Calculated properties

Task: estimate the result of a mean-field microkinetic model on RPBE//rev-vdW-DF2 (worse than guessing on published processes) for thermal ALD of NiAl on Al-terminated NiAl(100) from Ni(iPr-dad)2, then AlCl3, then H2 (doses: 10 Pa for 2 s then 100 Pa for 10 s then 100 Pa for 10 s, with 5 s purges, iPr-dad: 1,4-diisopropyl-1,4-diazabutadiene) (remark: this model missed its lab check; the model has no sink for the precursor's carbon, so any that stays limits growth; no growth of NiAl; that may be false, as this functional puts deposition too far uphill; not yet steady).
Answer: net Al GPC at 300 °C 0.00 atoms/nm² and net Ni GPC at 300 °C 0.00 atoms/nm²